crystal & symmetry & system & method & remark & result \\
\hline
ordered Nb0.75Ta0.25Co & P4/mmm & - & MS-PBEl & - & density of electronic states g(E) within roughly 0.2 eV on either side of the Fermi level 0.432 states/eV per atom; largest atomic spin magnetic moment 1.626 μB \\
AlMnNiRh & Pmmm & - & HISS & doubtful: it relaxed to a cell whose proportions differ from the given one's by over 8% & density of electronic states g(E) within roughly 0.2 eV on either side of the Fermi level 0.201 states/eV per atom; spin polarisation in the vicinity of the Fermi level 47.92 %; largest atomic spin magnetic moment 4.207 μB \\
Ga3Ti2Zn & Cmmm & uniaxial [100] strain of -1% & DFT-PBEsol & - & density of electronic states g(E) within roughly 0.2 eV on either side of the Fermi level 0.441 states/eV per atom; strain energy per atom 0.822 meV per atom; σ (uniaxial, tension positive) -1.738 GPa \\
FeHf2Re3 & R-3m & using the Hf2Mn3Fe cell parameters & optPBE-vdW & - & density of electronic states g(E) within roughly 0.2 eV on either side of the Fermi level 1.038 states/eV per atom; spin polarisation in the vicinity of the Fermi level -5.36 %; largest atomic spin magnetic moment 1.258 μB \\
AgPd2Sr2 & C2/c & - & DFT (LDA) & - & density of electronic states g(E) within roughly 0.2 eV on either side of the Fermi level 0.313 states/eV per atom \\
WC & P4/nmm & +2.25% biaxial strain in the (100) plane & MN15-L & - & density of electronic states g(E) within roughly 0.2 eV on either side of the Fermi level 0.455 states/eV per atom; average v_F 7.552 10⁵ m/s \\
IrCu4Ag & P3m1 & +1% uniaxial strain along [11-20] & r2SCAN+SOC & doubtful: the average over energy may be far from the value at the Fermi level itself, and can even change the other way & density of electronic states g(E) within roughly 0.2 eV on either side of the Fermi level 0.463 states/eV per atom \\
PdRh5Ti2 & I4/mmm & - & DFT (r2SCAN) & - & density of electronic states g(E) within roughly 0.2 eV on either side of the Fermi level 0.758 states/eV per atom \\
CdSZr3 & Cmcm & - & DFT (r2SCAN) & - & density of electronic states g(E) within roughly 0.2 eV on either side of the Fermi level 0.833 states/eV per atom; isotropic shear modulus μ (Hill approximation) 43.00 GPa; Young's modulus (Voigt–Reuss–Hill average) 114.6 GPa; Poisson's ratio ν_H in the Hill approximation 0.332; longitudinal sound velocity v_l (polycrystalline) 5.086 km/s; isotropic aggregate V_S 2.549 km/s \\
AuPd2Sr4 & R-3m & - & DFT (r2SCAN) & - & density of electronic states g(E) within roughly 0.2 eV on either side of the Fermi level 0.533 states/eV per atom \\
Pd2CuGa & P4/mmm & - & DFT (LDA) & - & density of electronic states g(E) within roughly 0.2 eV on either side of the Fermi level 0.181 states/eV per atom; average v_F 6.397 10⁵ m/s \\
MoNb2Se2Te4 & P3m1 & - & PBEsol+SOC & - & density of electronic states g(E) within roughly 0.2 eV on either side of the Fermi level 0.815 states/eV per atom \\